Computed values

According to r2SCAN meta-GGA, the hcp Ru (11-21)[1-100] symmetrical tilt grain boundary containing F (1.19 solute atoms per nm²) (remark: this method missed its lab check) has a segregation energy at the most stable site, relative to the most stable site in bulk Ru (negative = bound) of -1.14 eV.